Simulation summary

amorphous form of InGaZnO₄, O atom (bonded to 3 In; 3.83 Å from the defect) at interstitial H (charge -1; as H on metal; nearest metals Ga at 1.8 Å, In at 2.0 Å, Zn at 2.3 Å, Ga at 2.9 Å and In at 3.2 Å) by HSE06 on r²SCAN geometries (remark: such values missed their lab check; a learned potential made the glass; usually not the lowest form at this charge; includes a lasting rearrangement of the glass) -> ¹⁷O quadrupole coupling C_Q (eQV_zz/h) 4.95 MHz